interstitial O in amorphous InGaZnO4 (cooled at 270 K/ps), at a site where it rests at charge 0 as a peroxide ion, with O bonded to Ga at 1.90 Å, Ga at 2.04 Å, and O bonded to In at 2.31 Å, Zn at 2.31 Å, In at 2.63 Å | DD-PBE0 (remark: a learned potential made the glass; not checked against measurements, and a related check on crystals missed; a single hole may be bound too weakly; one site in one model) | E_CBM - E(0/-) 0.71 eV | E_CBM - E(-/2-) 1.99 eV | acceptor ionization energy (0/-) 2.72 eV | E(-/2-) - E_VBM 1.43 eV
alpha-quartz SiO2 (P3221), C on Si's site next to Hf on Si's site, charge 0, atom: O with 1 C at 1.36 Å and 1 Hf at 1.96 Å, 1.4 Å from the defect | r²SCAN ΔSCF (remark: such values missed their lab check) | O 1s XPS chemical shift relative to the defect-free host -0.43 eV | initial-state term of ΔE_B(O 1s) (defective minus perfect crystal) 0.12 eV | final-state relaxation contribution to the O 1s BE shift from the perfect-lattice value -0.55 eV
otherwise H-saturated Si(001)(2×1) containing rebonded SB steps, reaction SiH4(g) → SiH3* + H* (dissociative adsorption) at two neighbouring rebonded atoms at a step's foot (bare Ge and bare Ge), 4.73 nm² surface cell | transition-state theory on HSE06-D3(BJ)//r²SCAN+rVV10 (remark: r2SCAN+rVV10 missed its lab check on barriers) | log10 of the surface reaction rate constant in s⁻¹, starting from the adsorbed state, at 800 °C 11.3 | log10 of the surface reaction rate constant in s⁻¹, starting from the adsorbed state, at 1000 °C 11.4
Ru(0001) with adsorbed SiHCl3 and no other surface species or termination layer, coverage 0.99 × 10¹⁴ cm⁻², molecular state | r²SCAN+rVV10 (remark: at best metastable, as a reacted form is lower in r2SCAN+rVV10) | surface distortion energy 0.09 eV | ΔE_def of the adsorbate 0.01 eV | adsorbate-slab interaction energy, excluding deformation energies -0.88 eV | E_c^nl contribution to E_ads -0.57 eV | ΔZPVE upon adsorption 0.01 eV | highest harmonic ν̃ of the adsorbate 2287 cm-1
OH- and NH-terminated β-Si3N4(0001) (6.0 OH/nm², 6.0 NH/nm²), reaction O-H* + Hf(MeCp)2Me2 → O-Hf(MeCp)2Me* + CH4 (Hf(MeCp)2Me2 = dimethylbis(methylcyclopentadienyl)hafnium), 1.50 nm² supercell, gas pressure 10 Pa | transition-state theory on ωB97M-V//r²SCAN+rVV10 (remark: not checked against measurements; the slab has a lower form) | E_a for desorption of the gaseous product (Arrhenius, 250 °C) 0.07 eV | decadic logarithm of the rate constant for release of the gaseous product from the surface in s⁻¹ at 250 °C 12.1
tetragonal SrTiO3 (I4/mcm), vacancy of Sr, charge -1, spin 1/2, about C1 symmetry, nucleus: Sr with 12 O at 2.63 to 2.88 Å, 2.78 Å from the atom with the most spin | HSE06 (remark: this charge is never the stable one; some of the distortion may be the host's own; the isotropic part lacks core polarization) | ⁸⁷Sr Fermi contact constant a 1.24 MHz | ⁸⁷Sr anisotropic hyperfine coupling b (A∥ = a + 2b) -0.03 MHz
α-Al2O3 (R-3c), C-vacancy pair (C_Al–V_Al), charge -1, spin 1/2, about C1 symmetry, nucleus: O with 4 Al at 1.86 to 2.05 Å, 2.32 Å from the atom with the most spin | HSE06 | ¹⁷O hyperfine coupling (A_xx + A_yy + A_zz)/3 -26.5 MHz | A_dip(¹⁷O) (A∥ = A_iso + 2A_dip) -21.3 MHz | eQV_zz/h at the ¹⁷O nucleus 3.12 MHz | asymmetry parameter of the electric-field-gradient (EFG) tensor 0.58 | Voronoi spin population of the atom 0.121 electrons | PAW-sphere s spin population of the atom 0.004 electrons
amorphous In-Ga-Zn oxide (In:Ga:Zn = 4:2:3), O atom (bonded to 2 In, 1 Ga and 1 Zn; to 2 In and 1 Zn without the defect; 3.06 Å from the defect) at an O vacancy holding two H (charge +2; as one H on metal and a hydroxyl; the missing O was bonded to 4 In; nearest metals In at 2.1 Å, In at 2.3 Å, In at 2.6 Å, In at 2.6 Å and In at 3.3 Å) | HSE06 on r²SCAN geometries (remark: such values missed their lab check; a learned potential made the glass; the sign means little, as η is near 1) | NQCC C_Q for ¹⁷O 2.25 MHz
thermal (plasma-free) ALD of Mo on Mo(110), Mo(CO)6 + CH3CH(CH3)OH chemistry, doses: 10 Pa for 2 s then 100 Pa for 10 s, with 5 s purges | a mean-field microkinetic model on RPBE//rev-vdW-DF2 (worse than guessing on published processes) (remark: this model missed its lab check; the model has no sink for the precursor's carbon, so any that stays limits growth; saturation is unsure, as dense layers rebuild the surface; unlimited, CVD-like growth from an endless supply of gas, with solid Mo2C favoured) | net Mo growth per cycle at 200 °C 20000 atoms/nm² | net Mo growth per cycle at 300 °C 2200 atoms/nm² | net Mo growth per cycle at 400 °C 700 atoms/nm²
the (11-24) twin boundary in WC-type TaN | RPBE (remark: not checked against measurements) | GB energy 2.339 J m-2
single Sb atom on suspended single-layer 1T-HfSe2 with one V_Se in the top face | RPBE on r²SCAN+rVV10 geometries (remark: the same calculation in r2SCAN+rVV10 missed its lab check; may not be converged) | binding energy at the global-minimum site with respect to the free atom, positive if bound 2.37 eV | transition-state energy relative to the isolated atom, for passage through the sheet 1.14 eV | ΔE at the most stable site, relative to an adatom on the defect-free sheet -2.33 eV | energy of the penetration transition state referenced to the adatom on the pristine sheet 1.17 eV
non-crystalline HfO2 with 6.7 surface OH groups per square nanometer, tetrakis(tert-butoxo)hafnium adsorbed, 2.39 nm² supercell | ωB97M-V//r²SCAN+rVV10 (remark: not checked against measurements; one patch of a glass that a learned potential made) | adsorption energy for molecular (undissociated) adsorption, negative if favourable -2.71 eV
an isolated pair of neutral Ne and V atoms, lowest electronic state found, positive if the V end is positive | scalar-relativistic r²SCAN | electric dipole moment at an internuclear distance of 1.5 Å -2.44 D | electric dipole moment at an internuclear distance of 1.6 Å -2.15 D | electric dipole moment at an internuclear distance of 1.8 Å -1.77 D | electric dipole moment at an internuclear distance of 2 Å -1.51 D | electric dipole moment at an internuclear distance of 2.2 Å -1.26 D | electric dipole moment at an internuclear distance of 2.4 Å -1.01 D
diamond cubic Si (Fd-3m), S on Si's site next to a vacancy of Si, charge -1, spin 1/2, about Cs symmetry, nucleus: Si with 4 Si at 2.36 to 2.38 Å, 6.24 Å from the atom with the most spin, mean of 2 alike | DD-PBE0 on HSE06 geometries (remark: sensitive to the k-mesh) | Voronoi spin population of the atom 0.016 electrons
elementary step cyclo[CH(O)CH2CH2CHCHCH2CH2CH]* → 1,5-COD* + O* over Rh(111), cod: 1,5-cyclooctadiene | optB88-vdW//rev-vdW-DF2 (remark: the same calculation in rev-vdW-DF2 missed its lab check) | activation energy from the adsorbed reactant 0.77 eV
amorphous In-Ga-Zn oxide (In:Ga:Zn = 1:3:6), O vacancy (charge +1; the missing O was bonded to 1 Ga and 2 Zn; nearest metals Ga at 1.6 Å, Zn at 1.7 Å, Zn at 2.6 Å, Ga at 3.0 Å and Zn at 3.7 Å) | HSE06 (remark: not checked against measurements; a learned potential made the glass) | energy of charge state q minus the mean energy of states q−1 and q+1 (q is never stable when positive) 0.52 eV
cubic BAs (F-43m), P on B's site, charge +2, no free-carrier scattering, 1e20 defects/cm³ | r²SCAN + T-matrix and Boltzmann transport (remark: this method missed its lab check on dopants that give free carriers) | average mass-only phonon-defect scattering rate at 1.5 THz 0.017 ns⁻¹ | average mass-only phonon-defect scattering rate at 2 THz 0.057 ns⁻¹ | average mass-only phonon-defect scattering rate at 3 THz 0.37 ns⁻¹ | average mass-only phonon-defect scattering rate at 4 THz 2.0 ns⁻¹ | average mass-only phonon-defect scattering rate at 6 THz 4.2 ns⁻¹ | average mass-only phonon-defect scattering rate at 8 THz 1.1 ns⁻¹
adsorbed XeF2 on the hydroxylated (-111) surface of monoclinic ZrO2, with 4.5 bridging OH groups per nm², coverage 0.75 × 10¹⁴ cm⁻², molecular state | ωB97M-V//r²SCAN+rVV10 (remark: not checked against measurements; at best metastable, as a reacted form is lower in r2SCAN+rVV10) | energy of adsorption, negative when adsorption is favorable -0.85 eV
an antiparallel bilayer of PtSe2 sliding from AbC AcB to AbC BaC stacking, at -2% biaxial strain, sites lettered from the bottom, anions in capitals | r²SCAN+rVV10 (remark: not checked against measurements) | a (fixed at the monolayer value for the given strain) 3.613 Å | change in the vacuum-to-vacuum electric potential difference, top minus bottom -145.7 mV | switchable out-of-plane polarization P_2D (half the absolute change in dipole per area) 0.645 pC/m | interlayer binding energy 19.77 meV Å⁻² | sliding activation barrier E_a 21.35 meV per unit cell | interlayer sliding barrier per unit area 1.888 meV Å⁻²